the aqueous conversion of [Sc(C2O4)2(H2O)3]⁻ (pentagonal bipyramidal, singlet, ligand bound by 4 carboxyl O) to [Sc(C2O4)2(H2O)4]⁻ (square antiprismatic, singlet, ligand bound by 4 carboxyl O), balanced by liquid water; ligand, in any protonation state: oxalate
functional: ωB97M-V/SMD//B3LYP-D4 with 12 explicit outer waters and a learned potential's vibrations
remark: not checked against measurements; unsure by about 10 kJ/mol
standard Gibbs energy change at 25 °C: 4.0 kJ/mol

aqueous conversion of [CeF4(H2O)3]⁻ (distorted capped trigonal prismatic, doublet) to [CeF4(H2O)]⁻ (trigonal bipyramidal, doublet), reaction balanced with liquid water
functional: ωB97M-V/SMD//B3LYP-D4 with no outer waters
remark: not checked against measurements
standard Gibbs energy change at 25 °C: -16.4 kJ/mol

the aqueous conversion of [Mg(C6H4O2)(OH)(H2O)2]⁻ (trigonal bipyramidal, singlet, ligand bound by 2 phenolic O) to [Mg(C6H4O2)(OH)(H2O)4]⁻ (octahedral, singlet, ligand bound by 1 phenolic O), balanced by liquid water; ligand, in any protonation state: catecholate
functional: r2SCAN-D4/SMD//B3LYP-D4 with no outer waters
remark: not checked against measurements
standard Gibbs energy change at 25 °C: 18.3 kJ/mol

the aqueous conversion of [Bi(C2H4NO2)2(H2O)3]⁺ (roughly pentagonal bipyramidal, singlet, ligand bound by 2 amine N and 2 carboxyl O) to [Bi(C2H4NO2)(C2H5NO2)(OH)(H2O)3]⁺ (pentagonal bipyramidal, singlet, ligand bound by 1 amine N and 2 carboxyl O, protonated at amine N), balanced by liquid water; ligand, in any protonation state: glycinate
functional: r2SCAN-D4/SMD//B3LYP-D4 with no outer waters
remark: not checked against measurements
standard Gibbs energy change at 25 °C: 6.6 kJ/mol

the aqueous conversion of [Ba(C2H5O7P2)(H2O)6]⁻ (tricapped trigonal prismatic, singlet, ligand bound by 3 phosphoryl O, protonated at alcohol O and phosphoryl O) to [Ba(C2H5O7P2)(H2O)5]⁻ (dodecahedral, singlet, ligand bound by 3 phosphoryl O, protonated at alcohol O and phosphoryl O), balanced by liquid water; ligand, in any protonation state: 1-hydroxyethane-1,1-diphosphonate
functional: ωB97M-V/SMD//B3LYP-D4 with 12 explicit outer waters and a learned potential's vibrations
remark: not checked against measurements; unsure by about 10 kJ/mol
standard Gibbs energy change at 25 °C: 13.0 kJ/mol

the aqueous conversion of [Zn(CH2N5)2(OH)(H2O)]⁻ (distorted tetrahedral, singlet, ligand bound by 2 ring N) to [Zn(CH2N5)2(OH)(H2O)2]⁻ (trigonal bipyramidal, singlet, ligand bound by 2 ring N), balanced by liquid water; ligand, in any protonation state: 5-aminotetrazolate
functional: LC-ωPBE-D3(BJ)/SMD//B3LYP-D4 with no outer waters
remark: not checked against measurements
standard Gibbs energy change at 25 °C: 17.7 kJ/mol

aqueous conversion of [TaO(HPO4)(OH)3(H2O)]²⁻ (distorted octahedral, singlet, ligand bound by 1 phosphoryl O, protonated at phosphoryl O) to [TaO(PO4)(OH)2(H2O)]²⁻ (octahedral, singlet, ligand bound by 2 phosphoryl O), balanced by liquid water; ligand, in any protonation state: phosphate
functional: LC-ωPBE-D3(BJ)/SMD//B3LYP-D4 with no outer waters
remark: not checked against measurements
standard Gibbs energy change at 25 °C: 3.4 kJ/mol

aqueous conversion of [La(C3H2O4)(OH)(H2O)6] (distorted dodecahedral, singlet, ligand bound by 1 carboxyl O) to [La(C3H2O4)(OH)(H2O)3] (octahedral, singlet, ligand bound by 2 carboxyl O), balanced by liquid water; ligand, in any protonation state: malonate
functional: ωB97M-V/SMD//B3LYP-D4 with no outer waters
remark: not checked against measurements
standard Gibbs energy change at 25 °C: -6.9 kJ/mol